{"formula": "CsSH", "sg": "I4/m", "xc": "r2SCAN+rVV10", "density [g/cm³]": 3.65, "energy above competing phases [meV/atom]": -198, "cohesive energy [eV/atom]": 3.04}
{"formula": "Sc2NiPd", "sg": "Fm-3m", "xc": "DFT (r2SCAN)", "density [g/cm³]": 6.30, "energy above competing phases [meV/atom]": 20, "cohesive energy [eV/atom]": 4.87, "states at Fermi level [per eV per atom]": 0.62}